crystal; symmetry; theory; remark; result
Na3CrF6; P21/c; r2SCAN+U; -; "frequency of the strongest infrared line 516 cm⁻¹; strength of the strongest infrared line 410 km/mol per formula unit; strength per volume of all the infrared lines 16.55 km/mol per Å³; share of the strongest infrared line in the strength of all 20 %; highest vibration at Γ, without the longitudinal shift 560 cm⁻¹"
Cu2MoO5; C2/m; r2SCAN+U; with a line 91% as strong at 769 cm⁻¹; frequency of the strongest infrared line 884 cm⁻¹
Y3CrO6; R-3; r²SCAN; with a line 89% as strong at 361 cm⁻¹; frequency of the strongest infrared line 446 cm⁻¹
CaLaMnSbO6; Pc; r²SCAN; -; "frequency of the strongest infrared line 368 cm⁻¹; strength of the strongest infrared line 1045 km/mol per formula unit; strength per volume of all the infrared lines 59.96 km/mol per Å³; share of the strongest infrared line in the strength of all 14 %; highest vibration at Γ, without the longitudinal shift 637 cm⁻¹"